Zn_Hf near the a-HfO2/a-InGaZn4O7 interface, 1.0 Å into the amorphous HfO2 from interface 2, at a site bonded to 7 O / TASK (remark: one site in one model; includes a wider rearrangement of the stack; involves a charge at which the stack's own anions bond to each other; not converged with the cell's size; the same calculation in HSE06 missed its lab check) / Fermi level above the amorphous InGaZn4O7 VBM at which charge states +2 and 0 have equal formation energy: 0.39 eV